Computed values

When the recoil ejection of SiHF from the surface of Si(110) with an on-top H monolayer (one per top Si) plus an additional 0.8 HF per nm² (single trajectory, recoil energy 6.557 eV, whole SiHF group kicked along the outward surface normal, 2 Si–Si bonds to the surface, group's Si atom 1.45 Å below the topmost atom, 1.25 nm² cell, 0 K) is calculated with r2SCAN molecular dynamics, the net potential-energy increase ΔEp after 10.3 fs is 0.75 eV, the net potential-energy increase ΔEp after 22.3 fs is 2.23 eV, the net potential-energy increase ΔEp after 35.8 fs is 3.67 eV, the net potential-energy increase ΔEp after 55.3 fs is 4.93 eV and the net potential-energy increase ΔEp after 86.8 fs is 5.66 eV.

We ran r2SCAN molecular dynamics on the recoil ejection of Hf from the surface of bare monoclinic HfO2(-111) (kick 25° from the outward normal at a random open azimuth to the Hf atom, which has 6 Hf-O bonds to the surface and lies 0.91 Å below the highest atom, 1.31 nm² cell at 0 K, one trajectory after a recoil of 28.91 eV) (remark: may be off, as the trajectory didn't conserve energy well) and found that its net potential-energy increase ΔEp after 11.1 fs is 2.35 eV, its net potential-energy increase ΔEp after 21.53 fs is 5.48 eV, its net potential-energy increase ΔEp after 32.93 fs is 7.35 eV, its net potential-energy increase ΔEp after 44.68 fs is 8.74 eV, its net potential-energy increase ΔEp after 59.83 fs is 10.66 eV and its net potential-energy increase ΔEp after 74.12 fs is 13.12 eV.

When the recoil ejection of W from the surface of clean (211) surface of tungsten (topmost W, 8-fold coordinated to W atoms of the surface, recoiling along the outward normal with an initial 10.59 eV, lateral cell area 0.98 nm², 0 K, single MD trajectory) is calculated with r2SCAN molecular dynamics, the net potential-energy increase ΔEp after 16.35 fs is 1.60 eV, the net potential-energy increase ΔEp after 35.12 fs is 3.94 eV, the net potential-energy increase ΔEp after 53.43 fs is 5.55 eV, the net potential-energy increase ΔEp after 79.5 fs is 7.08 eV, the net potential-energy increase ΔEp after 111.63 fs is 8.28 eV and the net potential-energy increase ΔEp after 147.63 fs is 9.01 eV.